* monoclinic HfO2 [P21/c], Si on Hf's site next to interstitial N, charge +3, atom: Si with 4 O at 1.70 to 1.78 Å and 1 N at 1.87 Å, part of the defect: r2SCAN meta-GGA Bader charge of Si (ground state) 3.16 e
* bare Si(100) p(2×2) surface with tilted dimers, surface Si atom (bonded to 3 Si, and to Cl of the adsorbate; 0.3 Å below the adsorbate-free surface's top heavy atom) beside reacted SiHCl3 (split into Cl2HSi (on Si) and Cl (on Si)), at a coverage of 0.85/nm²: r2SCAN on r2SCAN+rVV10 geometries (remark: other products may be lower) Bader charge of Si (ground state) 0.56 e, Bader charge of Si (with the core hole, counting its charge) -0.51 e
* alpha-quartz silicon dioxide, P_{O}, charge -1, atom: Si with 3 O at 1.64 to 1.66 Å and 1 P at 2.10 Å, 2.1 Å from the defect: r2SCAN meta-GGA Bader charge of Si (ground state) 2.94 e, change in the Bader charge of Si (from the perfect crystal) -0.29 e
* amorphous InGaZnO4 with 6.9 OH per nm², Si atom (in Cl5Si2; bonded to 3 Cl and Si) of the adsorbed product of the step O-H* + Si2Cl6 → O-Si(SiCl3)Cl2* + HCl (SiCl3 = trichlorosilyl), coverage 0.86 per nm²: r2SCAN on r2SCAN+rVV10 geometries (remark: one small patch, and a learned potential made the glass; the surface is metastable, as it has a lower form; the product may have lower forms) Bader charge of Si (ground state) 2.10 e, Bader charge of Si (with the core hole, counting its charge) 1.37 e, adsorbate's gain of Bader electrons with the core hole (which overstates the charge transfer) 0.13
* (0001) surface of 4H-SiC with every top-layer Si atom terminated by a single OH, surface Si atom (bonded to O and 2 C, and to F of the adsorbate; 1.4 Å below the adsorbate-free surface's top heavy atom) beside reacted F2 (split into F (on Si) and HF (with H from the slab, with no bond to the surface)), at a coverage of 1.02/nm²: r2SCAN on r2SCAN+rVV10 geometries (remark: an idealized termination; other products may be lower) Bader charge of Si (ground state) 3.00 e, Bader charge of Si (with the core hole, counting its charge) 2.60 e
* (110) surface of molybdenum with a 2×1 superstructure of oxygen in threefold hollows at half-monolayer coverage, Si atom (in C3H7Cl2Si; bonded to C and 2 Cl, and to O of the surface) of reacted Si(nPr)Cl3 (split into C3H7Cl2Si (on O) and Cl (on Mo)), at a coverage of 0.89/nm²: r2SCAN on r2SCAN+rVV10 geometries (remark: other products may be lower) Bader charge of Si (ground state) 2.92 e, Bader charge of Si (with the core hole, counting its charge) 2.32 e, adsorbate's gain of Bader electrons with the core hole (which overstates the charge transfer) 0.55
* β-silicon nitride, O_{i}, charge 0, atom: Si with 4 N at 1.74 to 1.87 Å and 1 O at 1.80 Å, 1.8 Å from the defect: r2SCAN meta-GGA Bader charge of Si (ground state) 3.11 e, change in the Bader charge of Si (from the perfect crystal) 0.03 e
* pristine C54 TiSi2(001), surface Si atom (bonded to 3 Si and 4 Ti, and to O of the adsorbate; level with the adsorbate-free surface's top heavy atom) beside intact adsorbed EtCOOH, at a coverage of 0.64/nm²: r2SCAN on r2SCAN+rVV10 geometries (remark: the thin slab distorts; the surface is metastable, as it has a lower form; a bond of the surface opens) Bader charge of Si (ground state) 0.14 e, Bader charge of Si (with the core hole, counting its charge) -0.40 e
* hydroxyl-terminated α-Al2O3(0001) at a bridging OH coverage of 15.3 nm⁻², Si atom (in C2H6Si; bonded to 2 C, and to 2 O of the surface) of the adsorbed product of the step O-H* + O-SiMe2(NMe2)* → (O)2SiMe2* + HNMe2 (earlier: SiMe2(NMe2)2 binds at O-H and loses NMe2 as HNMe2), at a coverage of 0.73/nm²: r2SCAN on r2SCAN+rVV10 geometries (remark: the product may have lower forms) Bader charge of Si (ground state) 3.00 e, Bader charge of Si (with the core hole, counting its charge) 2.52 e, adsorbate's gain of Bader electrons with the core hole (which overstates the charge transfer) 0.42
* cubic copper [Fm-3m], Si_Cu at the (111) intrinsic stacking fault: r2SCAN meta-GGA Bader charge of Si (on the site nearest the fault plane) 0.09 e, distance from Si to its nearest atom (on the site nearest the fault plane) 2.519 Å, Bader charge of Si (far from the fault) 0.10 e, distance from Si to its nearest atom (far from the fault) 2.521 Å, relaxation volume (far from the fault) 0.7 Å³
* cubic tungsten mononitride [Pm-3m], interstitial Si diffusion: r2SCAN meta-GGA (remark: a structure wasn't relaxed in its final electronic state) Bader charge of Si (at the transition state) -0.15 e, magnetic moment of Si (at the transition state) 0.0 μB, relaxation volume (at the transition state) 16.2 Å³, shortest Si-W distance (at the transition state) 2.28 Å, shortest Si-N distance (at the transition state) 2.86 Å
* zircon (ZrSiO4), H_{i}–H_{i} pair, defect charge of 0: r2SCAN meta-GGA Bader charge of Si (mean over 2 atoms 2.9 Å from the defect's centre) 3.18 e, Bader charge of O (mean over 2 atoms 3.1 Å from the defect's centre) -1.49 e
* zinc-blende SiGe [F-43m], P on Ge's site next to interstitial H, an ordered alloy, charge 0, atom: Si with 1 H at 1.53 Å, 3 Ge at 2.37 Å and 1 P at 3.05 Å, 1.5 Å from the defect: r2SCAN meta-GGA Bader charge of Si (ground state) 0.84 e, change in the Bader charge of Si (from the perfect crystal) 0.49 e
* orthorhombic disilicon dinitride oxide [Cmc21], V_{Si}, charge 0, atom: Si with 1 O at 1.65 Å, 2 N at 1.74 to 1.78 Å and 1 Si at 2.49 Å, 1.5 Å from the defect: r2SCAN meta-GGA (remark: the vacancy's electrons may be shared out unevenly) Bader charge of Si (ground state) 2.34 e, change in the Bader charge of Si (from the perfect crystal) -0.79 e
* Ru(0001) (clean surface), Si atom (bonded to 4 O) of intact adsorbed Si(OEt)4, at a coverage of 0.99/nm²: r2SCAN on r2SCAN+rVV10 geometries (remark: the hole is probably overscreened in this small cell) Bader charge of Si (with the core hole, counting its charge) 3.33 e, adsorbate's gain of Bader electrons with the core hole (which overstates the charge transfer) 0.52
* Ti2AlN [P63/mmc], Si on Al's site: r2SCAN meta-GGA Bader charge of Si -1.64 e, magnetic moment of Si 0.0 μB, relaxation volume -4.2 Å³, shortest Si-Ti distance 2.78 Å, shortest Si-Al distance 3.00 Å
* clean MgO(100) surface, Si atom (bonded to 2 H and 2 Cl, and to O of the surface) of intact adsorbed SiH2Cl2, at a coverage of 0.71/nm²: r2SCAN on r2SCAN+rVV10 geometries (remark: a bond of the surface opens) Bader charge of Si (ground state) 2.79 e, Bader charge of Si (with the core hole, counting its charge) 2.17 e, adsorbate's gain of Bader electrons with the core hole (which overstates the charge transfer) 0.30
* bare NiSi(010), in the setting Pnma, whose b is the shortest axis, surface Si atom (bonded to 2 Ni and 2 Si, and to O of the adsorbate; 0.4 Å above the adsorbate-free surface's top heavy atom) beside intact adsorbed NO, coverage 0.89 per nm²: r2SCAN on r2SCAN+rVV10 geometries (remark: the thin slab distorts; the surface is metastable, as it has a lower form; at best metastable, as a reacted form is lower) Bader charge of Si (ground state) 1.08 e, Bader charge of Si (with the core hole, counting its charge) 0.31 e
* ZrN [Fm-3m], Si migration by the vacancy mechanism, on Zr's site, paired with a vacancy of Zr: r2SCAN meta-GGA Bader charge of Si (in the lowest state) 2.97 e, magnetic moment of Si (in the lowest state) 0.0 μB, relaxation volume (in the lowest state) -6.2 Å³, shortest Si-N distance (in the lowest state) 1.82 Å
* cubic scandium trialuminide [Pm-3m], Si_{Al}: r2SCAN meta-GGA Bader charge of Si -1.60 e, magnetic moment of Si 0.0 μB, relaxation volume -3.7 Å³, shortest Si-Sc distance 2.83 Å, shortest Si-Al distance 2.90 Å
* clean RuAl(110) surface, Si atom (bonded to 4 I, and to Al of the surface) of intact adsorbed SiI4, at a coverage of 1.00/nm²: r2SCAN on r2SCAN+rVV10 geometries (remark: at best metastable, as a reacted form is lower) Bader charge of Si (ground state) 0.69 e, Bader charge of Si (with the core hole, counting its charge) 0.08 e, adsorbate's gain of Bader electrons with the core hole (which overstates the charge transfer) 0.84